Simulation summary

[ωB97X-D3(BJ)] transition state of the gas-phase oxidative addition Rh(C2H4)2(acac) + H2S → RhH(C2H4)2(acac)(SH), singlet path; acac: acetylacetonate: breaking sulfur–hydrogen bond distance = 1.74 Å, breaking-bond S-H MBO = 0.35, bond-forming Rh···S distance = 2.33 Å, MBO(Rh···S) for the bond being formed = 0.82, bond-forming Rh···H distance = 1.58 Å, MBO(Rh···H) for the bond being formed = 0.53